DFT results

## BiLu2AsO8 (space group No. 5), +1.2% (001) biaxial strain
r2SCAN+rVV10 results
remark: doubtful: the cells may differ in a second way, such as a distortion that only some of them made, so their differences needn't come from the stated change
calculated Eg^dir: 1.913 eV

## NbCsI6 (space group No. 166)
GGA-PBEsol results
elastic tensor component C44: -3.46 GPa

## Al2Ga2BAs5 (space group No. 160)
GFN1-xTB (tight binding) results
elastic tensor component C44: 26.93 GPa
isotropic Poisson ratio (VRH): 0.318
Vickers hardness HV from an empirical formula: 4.608 GPa
aggregate compressional wave velocity VP: 4.979 km s⁻¹
transverse wave speed cT in a polycrystalline solid: 2.573 km s⁻¹
Debye temperature from elastic constants: 311.6 K

## ordered WSe0.25Te1.75 (space group No. 8), under uniaxial strain of -0.8% in the [001] direction
r2SCAN+rVV10 results
calculated Eg^dir: 1.026 eV

## antiperovskite InCo3N
PBEsol+SOC results
density of states N(E) averaged over approximately EF ± 0.2 eV: 0.672 states/eV per atom
largest on-site spin moment: 0.880 Bohr magnetons
maximum on-site orbital magnetic moment (absolute value): 0.042 Bohr magnetons

## PtRhIrTi (space group No. 47), under uniaxial strain of -1.5% in the [100] direction
r²SCAN results
wavenumber of the lowest-lying optical phonon at the Brillouin zone centre (negative if imaginary): 120.4 cm-1

## Al6SbAs5 (space group No. 8)
GGA-PBEsol results
volume: 25 Å³ per atom

## AgIn5 (space group P-62m)
PBEsol+D3(BJ) results
enthalpy of formation: 0.1 eV per atom

## SrEuIr4Ge4 (space group Cmmm)
HISS results
volume: 18 Å³ per atom

## Mg2Hg2SSe3 (space group P3m1), -3% biaxial strain in the (10-10) plane, other dimensions held
r²SCAN results
strain-induced change in total energy: 18.29 meV atom⁻¹
mean biaxial stress (tension positive): -3.829 GPa

## SnCu3 (space group No. 194), (0001) in-plane biaxial strain of +2%, no out-of-plane cell relaxation
r²SCAN results
density of states N(E) averaged over approximately EF ± 0.2 eV: 0.284 states/eV per atom
strain-induced change in total energy: 8.417 meV atom⁻¹
mean biaxial stress (tension positive): 4.540 GPa

## Ti3RhMnCo (space group I4/mmm)
GGA-PBEsol results
ρ: 7.547 g/cm³
average nearest-neighbor distance: 2.549 angstrom
lattice parameter a: 4.188 angstrom
c-axis lattice parameter: 18.09 angstrom
average distance between Co and its 8 nearest neighbours: 2.546 angstrom
average distance between Mn and its 8 nearest neighbours: 2.547 angstrom

## Al4CuCaGe2 (space group No. 166)
PET-OMat-S (machine-learned potential) results
wavenumber of the lowest-lying optical phonon at the Brillouin zone centre (negative if imaginary): 71.05 cm-1

## Fr2BaSrF6 (space group Fm-3m)
GGA-PBEsol results
volume: 23 Å³ per atom

## Y3CdN (space group No. 221)
PET-MAD-S 1.6 (machine-learned potential) results
wavenumber of the lowest-lying optical phonon at the Brillouin zone centre (negative if imaginary): 111.4 cm-1

## Ba2BN2H (space group No. 166)
PET-MAD-S 1.6 (machine-learned potential) results
wavenumber of the lowest-lying optical phonon at the Brillouin zone centre (negative if imaginary): 37.27 cm-1

## SnAg7 (space group No. 225), +1% (111) biaxial strain
SevenNet-0 (machine-learned potential) results
volume: 19 Å³ per atom

## PtAl (space group P4/nmm)
DFT-LDA results
in-plane ρ0 × λ (⊥ c): 9.348 10⁻¹⁶ Ω m²
out-of-plane (c-axis) ρλ product: 10.90 10⁻¹⁶ Ω m²

## Zr3Mg2 (space group R-3m)
MACE-MPA-0 (machine-learned potential) results
remark: without LO-TO splitting
highest phonon wavenumber at q = 0 (without LO–TO splitting): 264 cm-1

## AlCu2Ag (space group No. 25)
GGA-PBEsol results
volume: 13 Å³ per atom

## rock salt ZnO
GGA-PBEsol results
maximum zone-centre phonon frequency ω_max of the modelled cell: 235.9 cm-1

## Zn6AuPdIr4 (space group No. 139)
GGA-PBEsol results
enthalpy of formation: -0.2 eV per atom

## ordered RuGe0.4Si0.6 (space group No. 123)
DFT-LDA results
calculated electronic band gap: 0.0 eV

## CuPdTa (space group No. 187), using the TaNiCu cell parameters
r²SCAN results
300 K lattice-scattering resistivity in the basal plane: 16.53 μΩ cm
phonon resistivity ρph parallel to c at room temperature: 11.92 μΩ cm
e-ph coupling constant: 0.542
mean free path le of conduction electrons at room temperature: 5.895 nm